- TiCpCl adsorbed on Si-terminated C54-TiSi2(111): rev-vdW-DF2 (remark: this method missed its lab check) E_f (vs. Ti(s), CH4(g), HCl(g), H2(g)) 2.21 eV